First-principles data

Mo(110)-(2×1) with 0.5 ML of O in threefold hollow sites, surface O atom (bonded to 3 Mo, and to Hf of the adsorbate; 0.1 Å above the adsorbate-free surface's top heavy atom; one of 2 alike) beside reacted Hf(NEtMe)4 (split into C9H24HfN3 (on Mo and O) and C3H8N (on Mo)), surface concentration Γ = 0.55 nm⁻² by PBEsol ΔSCF on r2SCAN+rVV10 geometries (remark: its lab check passed, but had no case like this; other products may be lower) => core-level O 1s binding energy (from the Fermi level, calibrated to one measured line) 530.88 eV